Simulation summary

Q: What does RPBE + Boltzmann transport with electron-phonon scattering give for Li2AuGe (F-43m) (remark: the same calculation in r2SCAN missed its lab check on Hall coefficients for a constant mean free path)?
A: The ordinary RH (295 K, B → 0) is 2.05 ×10⁻¹⁰ m³/C and the phonon-limited μH(295 K) is 13 cm²/(V s).

Task: estimate the r2SCAN+rVV10 result for wz-GaN:Be,Hf with 25% Be and 25% Hf as percentages of all cation sites (zero external stress, random alloy modelled by one Ga24Be12Hf12N48 SQS).
Answer: Bader charge of Ga (average) 1.64 e, Bader charge of Be (average) 1.73 e, Bader charge of Hf (average) 2.35 e and Bader charge of N (average) -1.84 e

Q: What does LAK on r2SCAN geometries give for an In atom (bonded to 5 O; 3.39 Å from the defect) at interstitial H (charge +1; as a hydroxyl; nearest metals Zn at 2.4 Å, In at 2.4 Å, In at 2.7 Å, In at 2.8 Å and In at 3.0 Å) in amorphous InGaZnO_x (In/Ga/Zn molar ratio 4/2/3) (remark: such values missed their lab check, which had only other elements; a learned potential made the glass)?
A: The C_Q (e²qQ/h) of ¹¹⁵In is -95 MHz.

Task: estimate the r2SCAN+rVV10 result for CO adsorbate on (2×1)-reconstructed diamond(100) terminated by one H per surface dimer atom (0.99 intact molecules per nm²) (remark: not checked against measurements).
Answer: adsorption energy, defined as E(adsorbate/surface) − E(surface) − E(free adsorbate) -0.11 eV

Task: estimate the r2SCAN+rVV10//rev-vdW-DF2 result for the reaction IrO(cod)* → Ir(cod)* + O* on Ir(111) (cod: 1,5-cyclooctadiene) (remark: the same calculation in rev-vdW-DF2 missed its lab check).
Answer: forward activation barrier from the adsorbed reactant 0.10 eV

Task: estimate the harmonic transition-state theory on optB88-vdW//rev-vdW-DF2 result for the reaction CH3C(CH3)C(CH3)CH3* → CH3C(CH2)C(CH3)CH3* + H* on Ru(10-11) (remark: the same calculation in rev-vdW-DF2 missed its lab check on barriers).
Answer: log10(k1/s⁻¹), forward step, T = 200 °C 9.5, log10(k1/s⁻¹), forward step, T = 300 °C 10.0, log10(k1/s⁻¹), forward step, T = 400 °C 10.3, 300 °C reverse rate constant per site at unit coverages, log10(k/s⁻¹) 4.8 and log10 of the reactive sticking coefficient at 300 °C 0.0

Task: estimate the DFT (PBEsol) result for a cluster of 2 Mg atoms on the clean (100) surface of distorted cubic TaN (best structure from the search, no reaction with the substrate) (remark: the same calculation in r2SCAN+rVV10 missed its lab check; a soft, vacancy-free slab, unlike the real crystal).
Answer: energy per atom to break the cluster up completely into isolated adatoms on the surface 0.28 eV, E_(N−1) + E1 − EN (adsorbed clusters and isolated adatom) 0.55 eV, formation energy per atom relative to the bulk metal 0.20 eV and cluster binding energy per atom with respect to atoms in vacuum (> 0 if bound) 1.51 eV

Task: estimate the harmonic transition-state theory on RPBE//rev-vdW-DF2 result for the breakup of surface-bound SiCl2N(CH3)2 into surface-bound SiClN(CH3)2 and Cl fragments on (021)-oriented, Si-terminated C49 TiSi2 (crystal axes chosen so that a < c < b) (remark: the barrier may be too low, as DFT didn't follow the whole path).
Answer: log10(k1/s⁻¹), forward step, T = 200 °C 7.7, log10(k1/s⁻¹), forward step, T = 300 °C 8.5, log10(k1/s⁻¹), forward step, T = 400 °C 9.1 and 300 °C reverse rate constant per site at unit coverages, log10(k/s⁻¹) 3.5

Task: estimate the r2SCAN+rVV10 result for a freestanding AlN thin film with (11-20) orientation and 10 cation layers derived from the wurtzite structure (P63mc) (after adsorption of 3 H2O per 27 Å² on each of the two surfaces) (remark: not checked against measurements; sensitive to the arrangement of H).
Answer: magnitude of the vacuum-level offset between the two faces 0.00 eV and IP − IP_bare (each from the bulk valence band edge and averaged over both faces) -0.02 eV

Task: estimate the DFT (r2SCAN) result for Sn at the Mo/β-Si3N4 coincidence phase boundary, (110) plane of Mo against (0001) plane of β-Si3N4 (solute on an Mo site 1.2 Å from the interface, one per 1.05 nm², 15:2 cell match, 19.5° rotation, Si3N4 strain 3.6% and 1.5%) (remark: not checked against measurements; an idealized interface, with no sites tried inside the Si3N4).
Answer: segregation energy from substitutional solution in bulk molybdenum (negative when the solute is bound) -0.29 eV

Q: What does transition-state theory with Eckart tunneling on PBE0-D3(BJ)//ωB97X-D3(BJ) give for the gas-phase reaction AlH(CH3)2 + H2O2 → Al(CH3)2(OOH) + H2 (remark: the same calculation in ωB97M-V missed its lab check on rates; overstated, as the saddle lies below the reactants)?
A: The log10 k_HPL at 100 °C (k in cm³/molecule/s) is -10.6, the log10 k_HPL at 200 °C (k in cm³/molecule/s) is -11.3, the log10 k_HPL at 300 °C (k in cm³/molecule/s) is -11.7 and the log10 k_HPL at 400 °C (k in cm³/molecule/s) is -12.0.

Task: estimate the optB88-vdW//rev-vdW-DF2 result for atomic Cl adsorbed on Si-terminated tetragonal MoSi2(112) precovered with 4.8 Cl per nm² (surface cell area 1.24 nm²) (remark: the same calculation in rev-vdW-DF2 missed its lab check on clean surfaces; the surface itself rearranges; the layer rearranges into a higher form than its reference, and a lower one may exist).
Answer: energy of adsorption (negative = exothermic) -3.21 eV and change in adsorbate binding energy from the clean surface (positive = weakened, negative = strengthened) 0.56 eV

Task: estimate the rev-vdW-DF2 result for the surface step CH3CH2C(O)CHCHCHCHCH* + O* → CH3CH2C(O)CHCHCCHCH* + OH* on the (110) face of molybdenum.
Answer: dTS(C-H), breaking bond 1.45 Å, d(H–O) at the transition state for the incipient bond 1.22 Å, TS imaginary mode frequency with a frozen slab (absolute value) 1347 cm-1, net Bader charge of the adsorbate at the transition state -2.82 e and E_ZPE(TS) − E_ZPE(IS) -0.07 eV

Task: estimate the PBE0-D3(BJ)//ωB97X-D3(BJ) result for the gas-phase dissociative electron attachment e⁻ + AlMe(OEt) → Al(OEt) + CH3⁻ (remark: not checked against measurements).
Answer: thermodynamic energy threshold E_thr at 0 K 1.54 eV

Q: What does r2SCAN-D4//ωB97X-D3(BJ) give for the gas-phase dissociation HfCl(NMe2) → Hf(NMe2) + Cl (remark: not checked against measurements; the spin-orbit correction may lower a closed shell slightly too much)?
A: The bond dissociation energy at 0 K is 5.34 eV.

Task: estimate the DFT-LDA result for (La,Ge):Hf0.5Zr0.5O2, tetragonal P42/nmc, 6.25% La plus 3.12% Ge cation-site substitution with compensating vacancies on 1.56% of O sites (zero external stress, random alloy modelled by one Zr15Hf14La2GeO63 SQS) (remark: not checked against measurements).
Answer: average ion-clamped dielectric constant ε∞ 5.32

Q: What does G₀W₀@r2SCAN + r2SCAN relaxation energies give for an interstitial Si atom (Si_i) in Al7InN8 (Cm, no. 8) (atomically ordered alloy) (remark: a lower state may be missing; not converged with the cell's size; a charge may not be stable; the host's gap may be too narrow; not checked against measurements)?
A: The (-/2-) level relative to the valence band maximum is 4.53 eV.

Task: estimate the PBEsol ΔSCF on r2SCAN+rVV10 geometries result for a Si atom (in C2H7OSi; bonded to O and 2 C, and to O of the surface) of the adsorbed product of the step O-SiMe2(NMe2)* + H2O → O-SiMe2(OH)* + HNMe2 (earlier: SiMe2(NMe2)2 binds at O-H and loses NMe2 as HNMe2) on OH-terminated amorphous SiO2 (4.1 OH nm⁻²) (adsorbate coverage of 0.69 per nm²) (remark: its lab check passed, but had no case like this; one small patch, and a learned potential made the glass; the surface is metastable, as it has a lower form; the product may have lower forms).
Answer: binding energy Eb of the silicon 2p3/2 level with respect to the vacuum level of the surface without adsorbates (calibrated to one measured line) 107.30 eV and Si 2p3/2 CLS relative to the substrate component -1.29 eV

Q: What does DFT (r2SCAN) give for an In atom (with a share of the trapped electrons; neighbours O at 2.18, 2.22, 2.34, 2.35 and 2.51 Å; nearest metal Ga at 3.11 Å; 2.2 Å from the defect) at an O vacancy holding one H (charge -1; as H on metal; the missing O was bonded to 1 In and 2 Ga; nearest metals Ga at 1.9 Å, Ga at 2.0 Å, In at 2.2 Å, In at 3.1 Å and Ga at 3.2 Å) in amorphous In-Ga oxide (In:Ga = 1:1) (remark: such values missed their lab check, which had only other elements; a learned potential made the glass; it may ionize in a larger cell; metals trap two of the electrons, and in HSE06 such forms are almost never as stable as charge +1)?
A: The C_Q (e²qQ/h) of ¹¹⁵In is -184 MHz and the EFG asymmetry parameter η is 0.23.

Task: estimate the transition-state theory with Eckart tunneling on PW6B95-D3(BJ)//ωB97X-D3(BJ) result for the gas-phase abstraction Ru(cymene)(chd) + H → Ru(cyclo[C(CH(CH3)2)CHCHC(CH2)CHCH])(chd) + H2 (chd: 1,3-cyclohexadiene, cymene: p-cymene) (remark: not checked against measurements).
Answer: log10 k_HPL at 100 °C (k in cm³/molecule/s) -12.8, log10 k_HPL at 200 °C (k in cm³/molecule/s) -12.5, log10 k_HPL at 300 °C (k in cm³/molecule/s) -12.2 and log10 k_HPL at 400 °C (k in cm³/molecule/s) -12.0

Task: estimate the ωB97M-V/SMD//B3LYP-D4 with no outer waters result for the aqueous conversion of [Ag(CN)(H2O)2] (distorted T-shaped, singlet, ligand bound by 1 C) to [Ag(CN)(H2O)] (linear, singlet, ligand bound by 1 C) (balanced by liquid water; ligand, in any protonation state: cyanide) (remark: not checked against measurements).
Answer: change in standard Gibbs free energy at 25 °C -4.9 kJ/mol

Q: What does rev-vdW-DF2 give for Al(CH3CH(CH2)CH3)(acac) adsorbed on Al-terminated RuAl(100) (acac: acetylacetonate)?
A: The net atoms-in-molecules (AIM) charge of the adsorbate is -1.21 e, the ΔΦ_ads at an area of 1.61 nm² per adsorbate is -0.03 eV and the highest-frequency harmonic mode of the adsorbate is 3048 cm-1.

Q: What does harmonic transition-state theory on RPBE//rev-vdW-DF2 give for the reaction Ni(CH3N(CH3)CHCH(CH3)O)(dmap)* → Ni(dmap)* + CH3N(CH3)CHCH(CH3)O* on Ni/Si-terminated NiSi(111) (dmap: 1-dimethylamino-2-propoxide) (remark: the saddle has no imaginary mode on a rigid slab; the barrier may be too low, as DFT didn't follow the whole path)?
A: The log10(k1/s⁻¹), forward step, T = 200 °C is 11.6, the log10(k1/s⁻¹), forward step, T = 300 °C is 11.9, the log10(k1/s⁻¹), forward step, T = 400 °C is 12.0 and the 300 °C reverse rate constant per site at unit coverages, log10(k/s⁻¹) is -1.1.

Task: estimate the r2SCAN on HSE06 geometries result for an interstitial Pt atom (Pt_i) in Si (silicon) (charge +1, spin 1/2, about C2h symmetry, nucleus: Pt with 6 Si at 2.38 to 2.43 Å, part of the defect, 2.38 Å from the atom with the most spin) (remark: probably depends on the cell's size).
Answer: N↑ − N↓ in the atom's Voronoi cell 0.052 electrons

Task: estimate the r2SCAN+rVV10//rev-vdW-DF2 result for Cu5Zn8 (I-43m) (remark: not checked against measurements).
Answer: formation energy from the elements -0.13 eV per atom
When it is measured, the formation enthalpy is -158 kJ/mol (298 K).

Q: What does TASK give for V_O with added H near the a-Al2O3/a-SiO2 interface (depth in a-Al2O3 = 1.2 Å, relative to interface 1) (remark: one site in one model; a metastable level in HSE06; the same calculation in HSE06 missed its lab check)?
A: The trap energy ET − EV for the +1/0 transition, with respect to the a-Al2O3 valence band is 4.25 eV and the trap energy ET − EV for the 0/-1 transition, with respect to the a-Al2O3 valence band is 3.18 eV.

Task: estimate the r2SCAN+rVV10 on rescaled r2SCAN geometries result for F at a vacancy trap on the W sublattice of WN (tungsten mononitride) (Pm-3m, no. 221) (3-fold W-coordinated F, matrix N moved away from the lattice positions, vacancy E_f included, relative to F in F2(g) and removed W in its elemental phase) (remark: not checked against measurements).
Answer: solution energy without ZPE correction -0.35 eV and ZPE-corrected solution energy (ZPE from r2SCAN) -0.32 eV

Q: What does B3LYP-D4/C-PCM give for the first transition state in the aqueous cleavage of the B-O bond of B(OH)F-OSi(OH)3 (a cluster model of borosilicate glass) by water (helped by H3PO4) (3 further explicit waters, etchant at 1 mol/L, associative path; at this point: B-O forms)?
A: The B–O distance to the leaving group is 1.384 Å, the magnitude of the imaginary frequency ν‡ is 240 cm-1, the d(B–O) of the forming bond is 1.980 Å and the angle of the bond being formed to the leaving-group bond is 99 degrees.

Q: What does scalar-relativistic MP2 give for an isolated S⁰–Cs⁰ atom pair (energy: CM frame, scattering: classical, potential: repulsive part, state: lowest found) (remark: not checked against measurements)?
A: The cross section for momentum transfer at an energy of 100 eV is 4.82 Å², the cross section for momentum transfer at an energy of 300 eV is 2.84 Å² and the cross section for momentum transfer at an energy of 1000 eV is 1.39 Å².

Task: estimate the harmonic transition-state theory on r2SCAN+rVV10//rev-vdW-DF2 result for loss of one H atom from adsorbed CH2CHCHC to the surface, forming CHCHCHC* and H*, on Si-terminated NbSi2(10-12) (remark: the same calculation in rev-vdW-DF2 missed its lab check on barriers).
Answer: log10(k1/s⁻¹), forward step, T = 200 °C 6.2, log10(k1/s⁻¹), forward step, T = 300 °C 7.4, log10(k1/s⁻¹), forward step, T = 400 °C 8.3 and 300 °C reverse rate constant per site at unit coverages, log10(k/s⁻¹) 2.1

Q: What does RPBE//rev-vdW-DF2 give for loss of one H atom from adsorbed CH3CH(CH3)NCHC to the surface, forming CH3C(CH3)NCHC* and H*, on Si-terminated NiSi2(111)?
A: The forward activation barrier from the adsorbed reactant is 1.49 eV.

Q: What does PBEsol ΔSCF on r2SCAN+rVV10 geometries give for a surface O atom (bonded to Zn, and to Si of the adsorbate; accepting an H bond from O; 0.7 Å above the adsorbate-free surface's top heavy atom) beside reacted SiCl4 (split into Cl3Si (on O) and Cl (on Zn)) on (0001)-oriented wurtzite-phase ZnO, surface-hydroxylated to 5.6 bridging OH groups/nm² (adsorbate coverage of 0.92 per nm²) (remark: its lab check passed, but had no case like this; the slab has an unscreened polarization field; the slab's own field lowers the top's lines by roughly 0.2 eV against the substrate's; other products may be lower)?
A: The binding energy Eb of the oxygen 1s level with respect to the vacuum level of the surface without adsorbates (calibrated to one measured line) is 534.39 eV and the O 1s CLS relative to the substrate component is 0.86 eV.